At the DFT-LDA level, BaZn2Ni [R-3m] shows a DOS within ~0.2 eV of E_F of 0.654 states/eV per atom and a mean Fermi speed of 4.629 10⁵ m/s.

According to MS2, TiAuIn2 [P4/mmm, No. 123] (uniaxial [001] strain of -3.6%, laterally clamped) has a DOS within ~0.2 eV of E_F of 0.505 states/eV per atom, a mean Fermi speed of 4.609 10⁵ m/s, a strain energy E_s of 15.21 meV/atom and a stress along the uniaxial loading direction (positive for tension) of -6.795 GPa.

At the HSE06 hybrid DFT level, BiScS3 [P21/m] shows a computed bandgap of 2.34 eV.

According to DFT (PBEsol), Ba2Te2Se3S [Fmm2, No. 42] has a DOS within ~0.4 eV of E_F of 0.197 states/eV per atom and a highest Γ-point phonon frequency of the simulation cell of 196.9 cm⁻¹.

According to PET-OMat-S (machine-learned potential), BaLuPd2P2 [P-3m1, No. 164] has a lowest q = 0 optical phonon frequency ν_opt (minus sign if imaginary) of 66.66 cm⁻¹.

At the WC level, NaLuAs2O6 [R3, No. 146] shows a hole effective mass (harmonic mean over directions) of 1.647 mₑ.

At the rMS-RPBEl level, Ti2InC MAX phase shows a computed bandgap of 0.00 eV. In experiments on it, the band gap is 0 eV (a metal, no gap).

At the DFT (PBEsol) level, CaMgScWO6 [Cm, No. 8] shows a mean atomic volume of 11.5 Å3/atom.

At the DFT-LDA level, LiAu2BiCl6 [R-3, No. 148] shows a computed bandgap of 2.11 eV.

According to HSE06 hybrid DFT, PdCd [Pmma, No. 51] (in the PdAg lattice) has a computed bandgap of 0.00 eV.

At the DFT (PBEsol) level, Zn2GeSiN4 [I-4, No. 82] shows a mean atomic volume of 10.7 Å3/atom.

At the HSEsol+SOC level, Ca2CuZn3 [R-3m, No. 166] shows a mean atomic volume of 19.2 Å3/atom.

According to HSE06 hybrid DFT, RbAg2RhF6 [R-3, No. 148] ((11-20)-plane biaxial strain: +1.6%) has a computed bandgap of 3.62 eV.

At the r2SCAN meta-GGA level, Mg2Cd3ZnS6 [C222] shows a lowest q = 0 optical phonon frequency ν_opt (minus sign if imaginary) of 59.68 cm⁻¹, an average lattice thermal conductivity at 300 K of 9.007 W/(m·K) and an orientation-averaged phonon thermal conductivity at 300 K for isotopically pure material of 9.275 W/(m·K).

According to DFT-LDA, Pb5Se4Te [R3m, No. 160] has a formation energy per atom of -0.25 eV/atom.

According to r2SCAN+SOC, WTiRh6 [P-6m2, No. 187] has a mean atomic volume of 14.0 Å3/atom.